compound & case & functional & remark & result \\
\hline
GaAs(110), with one OH on each top Ga and one H on each top As & etch step *Ga + *AsH2 + HBr(g) → *Ga-Br + AsH3(g) (HBr turning AsH2 into AsH3; once the site has reacted with 1 HBr), 1.35 nm² cell & HSE06-D3(BJ)//r2SCAN+rVV10 & not checked against measurements; the surface is metastable, as it has a lower form & reaction energy (from the separated reactants to the separated products) -0.17 eV \\
amorphous Zr2Al2O7 & reaction Al-O + H2 → Al-H + H-O of one molecule with one Al-O bond, at one 1.81 Å bond picked for a low product, with the attacked Al bonded to 5 O, and the leaving O to 2 Al and 1 Zr at angles of 104° and 136° to the bond & r2SCAN+rVV10 & this method missed its lab check on reaction energies; a learned potential made the glass; other bonds change too; the search is unsure in glasses with a metal; the attacked bond doesn't fully break & reaction energy (from the free gas and the empty glass, negative if favourable) 0.89 eV \\
reaction Mo(CH2CHCH2)Cp(CO)2* + O* → Mo(CH2CCH2)Cp(CO)2* + OH* on Mo(111) & - & optB88-vdW//rev-vdW-DF2 & this method puts whole depositions too far uphill & reaction energy (each species adsorbed separately) 0.08 eV \\
hydroxylated m-HfO₂(-111), OH_t = 2.3 nm⁻² and OH_br = 2.3 nm⁻² (t = terminal, br = bridging) & reaction O-H* + Cu(hfac)(vtms) → O-Cu(vtms)* + Hhfac (first ligand exchange; vtms = vinyltrimethylsilane), 1.31 nm² slab cell & HSE06-D3(BJ)//r2SCAN+rVV10 & not checked against measurements & reaction energy (from the separated reactants to the separated products) 0.46 eV; reaction energy (from the separated reactants to the separated products, at the best site found) -0.40 eV; reaction energy (from the separated reactants to the adsorbed products, before desorption) -0.18 eV; desorption energy of the gaseous product 0.64 eV \\
the reaction Hf(NH2)F3* → Hf(HF)(NH)F2* on Hf/N-terminated HfN(100) & - & rev-vdW-DF2 & this method puts whole depositions too far uphill & reaction energy (each species adsorbed separately) 2.72 eV \\
dissociation of adsorbed CH₃OH into adsorbed CH₃O and H on the Rh(211) surface precovered with 1.7 MeCp ligands per nm² & simulation cell of 1.78 nm² in the surface plane & optB88-vdW//rev-vdW-DF2 & not checked against measurements; the layer has a lower arrangement that the search missed & reaction energy (each species adsorbed separately) -0.48 eV \\
the reaction HCOOH* → HCO* + OH* on Ir(211) precovered with 1.6 (MeCp) per nm² & 1.82 nm² cell & rev-vdW-DF2 & not checked against measurements & reaction energy (each species adsorbed separately) -0.86 eV \\
iodine loss from adsorbed SiH₂I₂ (SiH₂I₂* → SiH₂I* + I*) on the Si-terminated C54-TiSi₂(111) slab carrying 3.7 preadsorbed N(CH₃)₂/nm² & simulation cell of 1.36 nm² in the surface plane & r2SCAN+rVV10//rev-vdW-DF2 & not checked against measurements; it may split as it lands & reaction energy (each species adsorbed separately) -0.46 eV \\